revPBE run on (110) FeCo₄ surface in I4/mmm, No. 139, 5.2 Å film (remark: doubtful: it includes the strain energy of another functional's geometry) finished: surface energy = 2.5 J/m²